First-principles data

NaAuSe2 in P21/c, (010) surface, 12.5 Å film / HISS / ionization potential: 5.66 eV